First-principles data

r2SCAN+U gives K2PbUCl8 (P2/m) a minimum uranium–chlorine bond distance d_min of 2.64 angstrom, a minimum lead–chlorine bond distance d_min of 2.76 angstrom and a minimum potassium–chlorine bond distance d_min of 3.00 angstrom.